Computed values

| compound | symmetry | case | functional | remark | result |
|---|---|---|---|---|---|
| TaMoCo5Pt | Amm2 | Nb on the Ta site, 1 in 4 | BEEF-vdW | - | density of states within about 0.4 eV of the Fermi energy 0.877 states/eV per atom; spin polarisation near the Fermi level -12.37 %; net spin magnetization integrated over the cell 8.425 μ_B; maximum spin magnetic moment on a single atom 0.621 μ_B |
| D022 TaAl3 | I4/mmm | Be on the Al site (site 1 of 2), 16.7% Be | DFT-r2SCAN | - | density of states within about 0.4 eV of the Fermi energy 0.258 states/eV per atom |
| Mg2Au3Bi | P4/mmm | Ge substituting for Bi, 1 in 4 | DFT-PBEsol | - | density of states within about 0.4 eV of the Fermi energy 0.376 states/eV per atom |
| W2RhCo | I4/mmm | Ru on the Co site, 1 in 8 | HSEsol | - | density of states within about 0.4 eV of the Fermi energy 0.395 states/eV per atom |
| Mo5B2P | Fmmm | Ga on the B site, 1 in 8 | rev-vdW-DF2 | - | density of states within about 0.4 eV of the Fermi energy 0.655 states/eV per atom |
| PdAgF4 | P21/c | neutral antisite Pd on the Ag sublattice, 24-atom cell | r2SCAN+SOC | - | density of states within about 0.4 eV of the Fermi energy 0.381 states/eV per atom |
| TiCo7 | Fm-3m | - | r2SCAN+rVV10 | doubtful | density of states within about 0.4 eV of the Fermi energy 0.649 states/eV per atom; spin polarisation near the Fermi level -60.83 %; maximum spin magnetic moment on a single atom 2.023 μ_B |
| In8N3As5 | I-4m2 | neutral N monovacancy (site 1 of 2), 32-atom cell | AM05 | - | density of states within about 0.4 eV of the Fermi energy 0.267 states/eV per atom |
| La2Cr2C3 | C2/m | Fe substituting for Cr, 1 in 8 | DFT-HSE06 | - | density of states within about 0.4 eV of the Fermi energy 0.445 states/eV per atom |
| In2Ga3Sb5 | F222 | Se on the Sb site (next to 4 In and 2 Sb), 1 in 15 | DFT-r2SCAN | - | density of states within about 0.4 eV of the Fermi energy 0.372 states/eV per atom |
| ZrTiN | C2/m | neutral N interstitial, 36-atom cell | DFT-r2SCAN | - | density of states within about 0.4 eV of the Fermi energy 0.563 states/eV per atom |
| UPdIn | P31m | neutral U monovacancy, 27-atom cell | DFT-PBEsol | - | density of states within about 0.4 eV of the Fermi energy 2.125 states/eV per atom; spin polarisation near the Fermi level 67.46 %; net spin magnetization integrated over the cell 17.96 μ_B; maximum spin magnetic moment on a single atom 2.064 μ_B |
| TaNb2VN4 | P3m1 | neutral Nb monovacancy (site 2 of 2), 32-atom cell | DFT-r2SCAN | - | density of states within about 0.4 eV of the Fermi energy 0.234 states/eV per atom |
| Au2Ag | I41/amd | neutral Ag-on-Au antisite (next to 4 Ag and 8 Au), 24-atom cell | N12 | doubtful | density of states within about 0.4 eV of the Fermi energy 0.299 states/eV per atom |
| ScRh2CoC | P4/mmm | Cu on the Rh site, 1 in 12 | vdW-DF3-opt2 | - | density of states within about 0.4 eV of the Fermi energy 0.452 states/eV per atom |
| Zr6ZnN | P-1 | - | DFT-HSE06 | - | density of states within about 0.4 eV of the Fermi energy 0.607 states/eV per atom |
| Ti3Ir2Ga3 | P-62m | neutral antisite Ti on the Ga sublattice, 24-atom cell | r2SCAN+SOC | - | density of states within about 0.4 eV of the Fermi energy 0.599 states/eV per atom |
| Ti4TaNbP2 | Amm2 | - | DFT-HSE06 | - | density of states within about 0.4 eV of the Fermi energy 0.495 states/eV per atom; G_VRH 99.93 GPa; isotropic Young's modulus in the Voigt–Reuss–Hill (VRH) scheme 254.5 GPa; highest phonon frequency at q = 0 for the cell used in the calculation 425.9 1/cm; mixing enthalpy with respect to Cmcm Ti2TaP and Cmcm Ti2NbP -0.038 meV/atom; Poisson's ratio (Hill) 0.274 |
| FeCo2PtN | P4/mmm | neutral H in an interstitial position, 30-atom cell | WC | - | density of states within about 0.4 eV of the Fermi energy 0.888 states/eV per atom; spin polarisation near the Fermi level -61.83 %; net spin magnetization integrated over the cell 36.08 μ_B; maximum spin magnetic moment on a single atom 2.702 μ_B |
| Ba2SrMg | P4/mmm | In substituting for Mg, 1 in 8 | r2SCAN+SOC | - | density of states within about 0.4 eV of the Fermi energy 1.156 states/eV per atom |
| MoPd6Al | P4/mmm | - | OFR2 | - | density of states within about 0.4 eV of the Fermi energy 0.622 states/eV per atom; spin polarisation near the Fermi level 23.56 %; maximum spin magnetic moment on a single atom 0.690 μ_B |
| ScZr3Pd12 | P4/mmm | In on the Pd site (site 4 of 5), 1 in 24 | r2SCAN+rVV10 | - | density of states within about 0.4 eV of the Fermi energy 0.420 states/eV per atom |
| RuSn8 | P-62m | - | rev-vdW-DF2 | - | density of states within about 0.4 eV of the Fermi energy 0.595 states/eV per atom |
| Pt3Cu4 | R3 | Zn substituting for Pt, 16.7% Zn | r2SCAN+SOC | - | density of states within about 0.4 eV of the Fermi energy 0.414 states/eV per atom |
| SrPd2Bi | R-3m | Mg on the Bi site, 1 in 8 | DFT-HSE06 | doubtful | density of states within about 0.4 eV of the Fermi energy 0.353 states/eV per atom |
| Ti4Bi3Sb | R3 | - | MS2 | - | density of states within about 0.4 eV of the Fermi energy 0.650 states/eV per atom |
| BaAu3Si | I4mm | Li on the Au site (9-fold site), 1 in 15 | HISS | - | density of states within about 0.4 eV of the Fermi energy 0.299 states/eV per atom |
| CrIrGa2 | Fm-3m | Si on the Ga site, 1 in 16 | r2SCAN+rVV10 | - | density of states within about 0.4 eV of the Fermi energy 0.400 states/eV per atom; spin polarisation near the Fermi level 54.80 %; net spin magnetization integrated over the cell 27.23 μ_B; maximum spin magnetic moment on a single atom 3.430 μ_B |
| Cu2STe | P4mm | Br on the S site, 25% Br | r2SCAN+D3(BJ) | - | density of states within about 0.4 eV of the Fermi energy 0.532 states/eV per atom |
| Ru6GeSi5 | Pmmm | - | DFT-r2SCAN | - | density of states within about 0.4 eV of the Fermi energy 0.153 states/eV per atom |
| Hf5TiC6 | P-3m1 | Sc on the Hf site (site 3 of 3), 1 in 20 | DFT-PBEsol | - | density of states within about 0.4 eV of the Fermi energy 0.162 states/eV per atom |
| ZrPt3Al2 | P63/mmc | Si on the Al site, 1 in 12 | DFT-HSE06 | - | density of states within about 0.4 eV of the Fermi energy 0.324 states/eV per atom |